Simulation summary

Formula; System; Functional; Remark; Result
decomposition of adsorbed CNH to adsorbed NH and adsorbed atomic carbon on the Ru(101̄1) surface; -; rev-vdW-DF2; not checked against measurements; surface reaction energy ΔE, each adsorbate in its own cell -1.18 eV
cyclo[C(CH)CHCHCHCHCH](ads) + O(ads) → cyclo[C(C)CHCHCHCHCH](ads) + OH(ads) on Mo(110); -; optB88-vdW//rev-vdW-DF2; not checked against measurements; surface reaction energy ΔE, each adsorbate in its own cell 0.87 eV
surface step CHCHCCCH₂CHC* + O* → CCHCH₂CCCHC* + OH* on the (111) face of iridium; -; optB88-vdW//rev-vdW-DF2; not checked against measurements; surface reaction energy ΔE, each adsorbate in its own cell 0.59 eV
Si(100)-(2×1):F with one F on each dimer atom; "etch step (*Ge)2SiF2 + F2(g) → (*Ge)SiF3 + *GeF (F2 breaking the Si-Ge back bond; once the site has reacted with 1 F2; Ge in place of two of the site's Si neighbours), 1.18 nm² slab cell"; ωB97M-V//r²SCAN+rVV10; not checked against measurements; energy change from the separated reactants to the product -7.29 eV
methylated amorphous SiO₂ with 2.8 Si-CH₃/nm² and 1.4 OH/nm² (model of SiOCH); "reaction [C6H14Si]H* + RuO4 → [C6H14Si]ORuO2(OH)* at a full inhibitor layer of butyl(dimethylamino)dimethylsilane (bound by SiMe2(nBu)(NMe2) + H* → SiC6H15* + C2H7N; 0.7 per nm²), in-plane cell area 1.45 nm²"; HSE06-D3(BJ)//r²SCAN+rVV10; "not checked against measurements; one patch of a glass that a learned potential made; the slab may have a lower form"; ΔE_rxn (separated reactants → adsorbed products) -2.04 eV
clean Cu(111) surface; "reaction HfCp(NMe2)3 → C11H22HfN3* + H* (by C-H scission; HfCp(NMe2)3 = (cyclopentadienyl)tris(dimethylamido)hafnium) at a full inhibitor layer of pyridine (bound by pyridine → C5H4N* + ½ H2; 4.7 per nm²), in-plane cell area 1.48 nm²"; rev-vdW-DF2//r²SCAN+rVV10; "not checked against measurements; a product has no bond to the surface, and might desorb; the inhibitors move aside, over an unknown barrier"; ΔE_rxn (separated reactants → adsorbed products) 0.97 eV
clean W(110) surface; "reaction [C5H7O2]* + HfCp2Cl2 → Cl* + [C5H7O2]Hf(C5H5)2Cl* (HfCp2Cl2 = dichlorobis(cyclopentadienyl)hafnium) at a full inhibitor layer of acetylacetone (enol) (bound by Hacac → C5H7O2* + ½ H2; 2.7 per nm²), in-plane cell area 1.48 nm²"; optB88-vdW//r²SCAN+rVV10; not checked against measurements; ΔE_rxn (separated reactants → adsorbed products) 0.00 eV
SiH₃SiH₂(a) → SiH₃(a) + SiH₂(a), NiSi(111), Ni/Si termination; -; RPBE//rev-vdW-DF2; not checked against measurements; surface reaction energy ΔE, each adsorbate in its own cell -0.55 eV
reaction cyclo[C(CHCH₃)CHCHCHCH]* → cyclo[C(CHCH₃)CCHCHCH]* + H* on Si-terminated NiSi₂(111); -; optB88-vdW//rev-vdW-DF2; not checked against measurements; surface reaction energy ΔE, each adsorbate in its own cell 0.56 eV
Nb₂O₅ glass; reaction Nb-O + H2O → Nb-OH + H-O of one molecule with one Nb-O bond, for one 1.88 Å Nb–O bond chosen for its low-energy transition state, attacked Nb coordinated by 5 O, leaving O by 2 Nb, Nb–O–Nb angle 99°; PBE0-D3(BJ) on r²SCAN+rVV10 geometries; "the same calculation in r2SCAN+rVV10 missed its lab check on reaction energies; a learned potential made the glass; other bonds change too; the search is unsure in glasses with a metal; the molecule splits at another bond first; the attacked bond doesn't fully break"; ΔrE relative to the infinitely separated molecule and glass, negative if exoergic -1.32 eV
AlHCl* dissociation to AlH* + Cl* at the (111) surface of rhodium; -; optB88-vdW//rev-vdW-DF2; "this method puts whole depositions too far uphill; a bond is so stretched that an adsorbate may be little more than its pieces"; surface reaction energy ΔE, each adsorbate in its own cell 0.63 eV
dissociation step cyclo[CH(SiI)CHCHCHCH]_ads → Cp_ads + SiI_ads on a tetragonal MoSi₂(112) slab terminated by Si; -; rev-vdW-DF2; "not checked against measurements; the surface itself rearranges"; surface reaction energy ΔE, each adsorbate in its own cell 0.45 eV
Mo(NH₃)(CO)* → Mo(NH₃)* + CO* on the Mo/N-terminated β-Mo₂N(001) surface; -; RPBE//rev-vdW-DF2; this method puts whole depositions too far uphill; surface reaction energy ΔE, each adsorbate in its own cell 0.29 eV
elementary step CH₃CHCH₃* + * → CH₃CCH₃* + H* on Al₃Ti(110) with Al termination; -; RPBE//rev-vdW-DF2; not checked against measurements; surface reaction energy ΔE, each adsorbate in its own cell 0.68 eV
elementary step WOF₄* + SiCl₃* → WOF₃* + SiCl₃F* on Si-terminated tetragonal WSi₂(112); -; RPBE//rev-vdW-DF2; this method puts whole depositions too far uphill; surface reaction energy ΔE, each adsorbate in its own cell -0.62 eV
Al(CH₃)ClF* → AlClF* + CH₃* on Al-terminated γ-TiAl(110); -; r²SCAN+rVV10//rev-vdW-DF2; "this method puts whole depositions too far uphill; the slab's lower magnetic state isn't used"; surface reaction energy ΔE, each adsorbate in its own cell 0.47 eV